* Be3ZnSe4 (space group P-43m), at 2.5 GPa: HSE06 calculated VBM–CBM gap 3.49 eV